Calculated properties

We ran BEEF-vdW on rescaled rev-vdW-DF2 geometries on one Ga atom filling a single Al vacancy in the top atomic layer of the Al-terminated (100) facet of NiAl (remark: the same calculation in rev-vdW-DF2 missed its lab check on pure metals) and found that its solute segregation energy (zero at the corresponding site 5.7 Å deep, negative where this site is more stable) is -0.56 eV.